Simulation summary

We ran HSE06 on r2SCAN geometries on a Ga atom (bonded to 4 O; to 5 O without the defect; 2.05 Å from the defect) at an O vacancy holding one H (charge +1; as H on metal; the missing O was bonded to 2 In and 1 Ga; nearest metals In at 2.0 Å, Ga at 2.0 Å, In at 2.1 Å, Ga at 3.2 Å and Zn at 3.6 Å) in a-InGaZnO (In:Ga:Zn = 2:1:2) (remark: such values missed their lab check; a learned potential made the glass; includes a lasting rearrangement of the glass) and found that its ⁷¹Ga NMR quadrupolar coupling parameter C_Q is 22.2 MHz.

We ran HSE06 on r2SCAN geometries on a Ga atom (bonded to 6 O; to 5 O without the defect; 4.00 Å from the defect) at an O vacancy holding two H (charge 0; as two H on metals; the missing O was bonded to 3 Ga; nearest metals Ga at 1.6 Å, Ga at 2.1 Å, Ga at 2.4 Å, In at 3.3 Å and Ga at 3.4 Å) in amorphous In-Ga oxide (In:Ga = 1:1) (remark: such values missed their lab check; a learned potential made the glass; includes a lasting rearrangement of the glass) and found that its ⁷¹Ga NMR quadrupolar coupling parameter C_Q is -26.2 MHz.

We ran LAK on r2SCAN geometries on a Ga atom (bonded to 4 O; 3.94 Å from the defect) at an O vacancy holding one H (charge -1; as H on metal; the missing O was bonded to 4 Ga; nearest metals Ga at 1.4 Å, Ga at 1.8 Å, Ga at 2.3 Å, Ga at 2.5 Å and Ga at 3.3 Å) in amorphous In-Ga oxide (In:Ga = 1:5) (remark: such values missed their lab check; a learned potential made the glass; it may ionize in a larger cell; metals trap two of the electrons, and in HSE06 such forms are almost never as stable as charge +1; the sign means little, as η is near 1) and found that its ⁷¹Ga NMR quadrupolar coupling parameter C_Q is -17.3 MHz.

When a Ga atom (bonded to 4 O; to 5 O without the defect; 2.76 Å from the defect) at an O vacancy holding two H (charge +2; as one H on metal and a hydroxyl; the missing O was bonded to 1 In, 1 Ga and 1 Zn; nearest metals Zn at 1.9 Å, Ga at 1.9 Å, In at 2.3 Å, Ga at 3.3 Å and In at 3.7 Å) in a-InGaZnO (In:Ga:Zn = 3:2:1) is calculated with r2SCAN meta-GGA (remark: such values missed their lab check; a learned potential made the glass; the sign means little, as η is near 1), the ⁷¹Ga NMR quadrupolar coupling parameter C_Q is -13.3 MHz and the quadrupole asymmetry parameter η is 0.97.